Within DFT (r2SCAN), the Li3Pd5(2 2 1) surface [Cmmm] is found to have an adsorption energy of H by r2SCAN of -0.67 eV, an adsorption energy of S by r2SCAN of -1.781 eV and an adsorption energy of H less that of S by r2SCAN of 1.11 eV.
Within DFT (r2SCAN), the GdPd3As2(0 0 1) surface [C2/m] is found to have an adsorption energy of H by r2SCAN of -0.15 eV.
Hf2Ta2Al3 [P6/mmm] was studied in DFT (r2SCAN) (remark: −0.98 eV and −1.27 eV on other faces), where its adsorption energy of H by r2SCAN equals -1.21 eV.
Within DFT (r2SCAN), the Rh8Zn5B4(0 1 0) surface [Cmmm] is found to have an adsorption energy of H by r2SCAN of -0.88 eV, an adsorption energy of CO by r2SCAN of -2.361 eV and an adsorption energy of H less that of CO by r2SCAN of 1.48 eV.
Within DFT (r2SCAN), the (001) surface of HfPd12Pb3 [P4/mmm] is found to have an adsorption energy of H by r2SCAN of -0.50 eV, an adsorption energy of S by r2SCAN of -1.98 eV and an adsorption energy of H less that of S by r2SCAN of 1.48 eV.
The (10-14) surface of TaNbC2 [R-3m] (slab: large) was studied in DFT (r2SCAN), where its adsorption energy of H by r2SCAN equals 0.03 eV, its adsorption energy of OH by r2SCAN equals -0.961 eV and its adsorption energy of H less that of OH by r2SCAN equals 1.00 eV.
Within DFT (r2SCAN), the orthorhombic perovskite CaRuO3(0 1 0) surface is found to have an adsorption energy of H by r2SCAN of -0.924 eV, an adsorption energy of CO by r2SCAN of -2.03 eV and an adsorption energy of H less that of CO by r2SCAN of 1.10 eV.
the Cu8AlSi2(0001) surface [P-3m1] (slab: large) was studied in DFT (r2SCAN), where its adsorption energy of H by r2SCAN equals 0.35 eV, its adsorption energy of CH3 by r2SCAN equals 1.06 eV and its adsorption energy of H less that of CH3 by r2SCAN equals -0.71 eV.